Calculated properties

According to r²SCAN+D3(BJ), cubic Na₃SbS₄ has a calculated minimum direct band gap of 2.550 eV. According to DSH, scandium indium aluminum nitride (ScIn₂AlN₄) (Pmm2) has a calculated minimum direct band gap of 2.597 eV.